Simulation summary

We ran DFT (LDA) on TaReS2Se2 (P3m1) and found that its formation enthalpy is -0.69 eV atom⁻¹.

We ran PBE+U on AgPdCrF6 (P-31c) and found that its formation enthalpy is -2.05 eV atom⁻¹.

We ran DFT (PBEsol) on BiIn3O6 (R3) and found that its formation enthalpy is -1.54 eV atom⁻¹.

When Co2Ti2SiGe (P-6m2) is calculated with DFT (r2SCAN) (remark: doubtful: it includes the strain energy of another functional's geometry), the formation enthalpy is -0.29 eV atom⁻¹.

We ran DFT (PBE) on Mg4ZrHfO8 (C2/m) and found that its formation enthalpy is -2.93 eV atom⁻¹.

When BaSiF6 (P2/m) is calculated with revPBE (remark: doubtful: it includes the strain energy of another functional's geometry), the formation enthalpy is -2.45 eV atom⁻¹. In the lab, BaSiF6 (R-3m) shows a formation enthalpy of -2894 kJ/mol (298 K).

We ran DFT (PBE) on Sr2TaTiO6 (Fm-3m) (remark: doubtful: it includes the strain energy of another functional's geometry) and found that its formation enthalpy is -3.02 eV atom⁻¹.

When Cd3PAs (Cmme) is calculated with DFT (PBE), the formation enthalpy is 0.10 eV atom⁻¹.